DFT results

Fe2SbO5 in I41/amd was studied in SCAN (remark: doubtful: it includes the strain energy of another functional's geometry), where its formation energy equals -1.36 eV/atom.
In₅P₄As in I4̄ was studied in PBE+D3, where its formation energy equals -0.25 eV/atom.
Within PET-OMat-S (machine-learned potential), Sn₂SSe in Imma is found to have a formation energy of -0.42 eV/atom.
Pt₈Bi₂Te in P4/mmm was studied in SevenNet-0 (machine-learned potential), where its formation energy equals -0.03 eV/atom.
Within PBEsol, ScNbO₄ (scandium niobate) in P2₁/c is found to have a formation energy of -3.04 eV/atom.
Within optB88-vdW, Ni4TiZrSi4 in Cmmm is found to have a formation energy of -0.66 eV/atom.
KScZr₂O₆ in P4/mmm was studied in optB88-vdW, where its formation energy equals -3.33 eV/atom.
Within LDA, HfTaN in Pmn2₁ (ordered Pmn21 structure with 42% unlike-atom pairs) (remark: doubtful: it includes the strain energy of another functional's geometry) is found to have a formation energy of -1.40 eV/atom.